ZnPb₂S₂Se (Cmc2₁) by PBEsol -> V/N 27.8 Å³/atom